First-principles data

| Crystal | Space group | Case | Functional | Remark | Result |
|---|---|---|---|---|---|
| Si2ON2 | Cmc2_1 | F at the N position (F_N), with the pure elements as reservoirs | r2SCAN with HSE06 band edges | not checked against measurements | formation energy with Fermi level in mid gap 1.76 eV; most stable charge with Fermi level in mid gap 0.00 e |
| Σ7 (321)[-111] symmetric tilt grain boundary in fcc Au | - | pulled along its normal at 0 K with the lateral lattice held, 44-site bicrystal 5.1 Å across at its narrowest with boundaries 12 Å apart, 450 eV cutoff | DFT-PBEsol | not checked against measurements; usually a few % past an instability | ideal tensile strength (the highest normal stress) 12.8 GPa |
| amorphous Al2O3 surface with 7.2 OH groups per nm² after tetrakis(dimethylamido)molybdenum reacts with O-H* to form O-Mo(NMe2)3* and release dimethylamine | - | reaction Mo(NMe2)3* + H2 → MoH(NMe2)2* + HNMe2, 1.11 nm² cell, gas at 10 Pa | transition-state theory on rev-vdW-DF2//r2SCAN+rVV10 | not checked against measurements; one patch of a glass that a learned potential made; the path was followed in a higher electronic state; the precursor's own reaction is doubtful; the slab has a lower form | Arrhenius activation energy of desorption of the gaseous product (250 °C) 1.27 eV; log10 of the rate constant of desorption of the gaseous product in s⁻¹ (250 °C) 6.2 |
| C | Fd-3m | Ge on C's site, neutral | r2SCAN + T-matrix | not checked against measurements | resonant phonon-scattering frequency 8.7 THz |
| amorphous In-Zn mixed oxide with a molar In-to-Zn ratio of 1:5 | - | O atom (bonded to 4 Zn; 3.44 Å from the defect) at interstitial H (charge -1; as H on metal; nearest metals Zn at 1.7 Å, Zn at 1.9 Å, Zn at 2.3 Å, Zn at 2.6 Å and Zn at 3.1 Å) | HSE06 on r2SCAN geometries | such values missed their lab check; a learned potential made the glass; usually not the lowest form at this charge | quadrupole coupling C_Q of ¹⁷O -2.14 MHz |
| clean TaC(100) surface with an adsorbed Rh_6 cluster | - | lowest form found, unreacted with the surface | r2SCAN+rVV10 | this method missed its lab check; a larger cell may hold a lower, longer shape | binding energy per atom against isolated adatoms (positive if bound) 0.53 eV; energy to detach one atom as an isolated adatom 0.71 eV; energy per atom relative to the bulk metal 0.53 eV; binding energy per atom against free atoms (positive if bound) 5.25 eV; energy to split into adsorbed clusters of 4 and 2 atoms 0.66 eV; energy to split into adsorbed clusters of 3 and 3 atoms 0.53 eV |
| wurtzite ZnO with 8.33% Sr on the cation sublattice | - | stress-free, one quasi-random Zn44Sr4O48 cell, uniform polarization reversal through the layered hexagonal structure | DFT-r2SCAN | the same calculation in r2SCAN+rVV10 missed its lab check; real films switch at far lower fields | intrinsic coercive field from the path's steepest slope (forward) 19.4 MV/cm; intrinsic coercive field from the path's steepest slope (backward) 19.3 MV/cm |
| Si-terminated IrSi(001) surface, MnP structure type, atomically flat and clean | - | cut with its top layer 0.79 Å above the next (Si) layer, primitive surface cell | PBEsol + spin-orbit coupling + Boltzmann transport | the same calculation in r2SCAN missed its lab check on pure metals | diffuseness 1 - p of electron scattering (share of drift momentum lost, 0 if specular) 0.419; added resistivity times thickness per surface of a thick film (averaged over current directions) 31.11 μΩ cm nm; added resistivity times thickness per surface of a thick film (current along [010]) 0.27 μΩ cm nm; added resistivity times thickness per surface of a thick film (current along [100]) 61.98 μΩ cm nm; diffuseness 1 - p of electron scattering (share of drift momentum lost, 0 if specular) (before relaxation) 0.447; added resistivity times thickness per surface of a thick film (if it were fully diffuse) 74.23 μΩ cm nm |